Computed values

Compound	System	Functional	Remark	Ge-Cl distance of the bond formed in the reaction, in the product geometry [Å]
H-terminated Si0.5Ge0.5(100)-(2×1) (one H per dimer atom)	reaction Ge-H* + MoOCl4 → Ge-Cl* + MoHOCl3, simulation cell cross-section 1.22 nm²	r²SCAN+rVV10	one random arrangement of the alloy	2.19